1. Ca2 H6 Mg1 (space group P-3m1): DFT (PBEsol) harmonic mean of the directional hole effective masses 0.351 m_0, VRH shear modulus G 44.47 GPa, Young's modulus (Voigt–Reuss–Hill average) 104.9 GPa, elastic constant C11 107.9 GPa, elastic constant C12 17.36 GPa, elastic constant C13 32.76 GPa